First-principles data

compound, system, theory, remark, maximum Gibbs energy rise from the reactants or any minimum to a later transition state at 25 °C [kJ/mol]
breaking of the Si-N bond by F⁻(aq) in silicon nitride modeled as the cluster SiF₃-NHSiH₃, "2 added explicit waters, c(etchant) = 1 mol/L, associative path instead of the lowest path located", LC-ωPBE-D3(BJ)/SMD//B3LYP-D4, this method missed its lab check; ωB97M-V's Si-N barriers are far below those from measured etch rates, 33.5